Calculated properties

| formula | space group | method | result |
|---|---|---|---|
| CeTeSe | Immm | r²SCAN+rVV10 | principal EFG component V_zz at the Te site 55.0 ×10²¹ V/m²; asymmetry parameter of the electric field gradient at Te 0.10; principal EFG component V_zz at the Se site -3.72 ×10²¹ V/m²; asymmetry parameter of the electric field gradient at Se 0.73 |
| MnInBF6 | C2 | r²SCAN+U | principal EFG component V_zz at the Mn site -12.7 ×10²¹ V/m²; asymmetry parameter of the electric field gradient at Mn 0.13; Mn NQCC (absolute value) 102 MHz; highest pure quadrupole resonance frequency of manganese 30.4 MHz; principal EFG component V_zz at the In site 13.4 ×10²¹ V/m²; asymmetry parameter of the electric field gradient at In 0.36 |